Calculations on ordered CdSe0.25S0.75 (Amm2) with Stillinger-Weber (force field) yield a volume of 28 Å3/atom.